Computed values

Crystal & Symmetry & System & Functional & Result \\
\hline
Heusler GaMnCo$_2$ & - & Hf substituting for Mn, 12.5% Hf-doped & r2SCAN & lattice parameter a 5.720 angstrom; mean dopant-site bond length (CN = 8) 2.532 angstrom; relative change in volume per atom 2.338 % \\
Sn$_3$Si$_3$N$_8$ & C2 & Ga substituting for Si (site 2 of 2), 1 in every 6 substituted & r2SCAN & lattice parameter a 9.748 angstrom; lattice parameter b 7.115 angstrom; c lattice constant 6.776 angstrom; mean dopant-site bond length (CN = 4) 1.986 angstrom; relative change in volume per atom 1.663 % \\